Simulation summary

## T′-La2PdO4 (#139)
HSE06 results
calculated direct band gap: 1.31 eV